Computed values

Y3Tl5 (Cmcm, orthorhombic)
functional: r2SCAN+rVV10, from the Fermi surface
direction-averaged plasma frequency: 3.16 eV

Y2Ir (Pbcm)
functional: r²SCAN
formation energy from the elements: -0.72 eV per atom

Sr3Ag4I (R-3m)
functional: r2SCAN+rVV10
computed E_gap: 0.00 eV

Li5VO2F4 (P31m)
functional: r2SCAN+U
V/N: 8.1 Å³ per atom

AgGaGeSe4 (I-4, tetragonal)
functional: r²SCAN
mass density: 5.27 g/cc
energy relative to the most stable decomposition products: -7 meV/atom
cohesive energy of the solid: 3.27 eV per atom
measured: AgGaGeSe4 (tetragonal, I-42d): density 5.389 g/cm³ (calculated from X-ray cell)

KBa3Bi4O12 (Pmm2, orthorhombic)
functional: r²SCAN
mass density: 7.63 g/cc
energy relative to the most stable decomposition products: 0 meV/atom
cohesive energy of the solid: 4.34 eV per atom
Fermi-level density of states: 0.12 per eV per atom

CoPtO2 (R-3m)
functional: r2SCAN+rVV10
hyperbolic bandwidth: 1.02 eV
chroma: 3
L* colour parameter: 73
redness (a*): 3
CIE b*: -1
lowest principal plasma energy: 0.12 eV

Ca4MgGe2N6 (Fddd)
functional: r²SCAN
V/N: 14.3 Å³ per atom

BeCH4Br2 (Aem2)
functional: r2SCAN+D3
formation energy from the elements: -0.58 eV per atom

TlInSnTe4 (I222, orthorhombic)
functional: r2SCAN, of the electrons alone
birefringence Δn: 0.399
real part of the refractive index: 3.150

Li2ClF3 (C2/m, monoclinic)
functional: r²SCAN
high-frequency dielectric constant ε_∞ (r2SCAN): 2.57

Rb2AuBrF8 (Immm, orthorhombic)
functional: G0W0 from r2SCAN (with r2SCAN's spin-orbit coupling added)
computed smallest direct gap from G0W0 with spin-orbit coupling: 6.29 eV
lowest direct bandgap relative to the fundamental bandgap (one-shot GW with spin-orbit interaction): 0.03 eV

PtAg4AlO2 (P-3m1)
functional: r²SCAN
formation energy from the elements: -1.09 eV per atom

LiSbS2 (Fdd2, orthorhombic)
functional: r2SCAN+rVV10
energy relative to the most stable decomposition products: 15 meV/atom

thallium fluoride-II
functional: DD-r2SCANH with spin-orbit coupling
difference between the lowest direct and fundamental band gaps (E_dir − E_g) in DD-r2SCANH: 0.29 eV

ZrP2O6F2 (P-3m1, trigonal)
functional: r2SCAN+rVV10
static ε_r: 7.2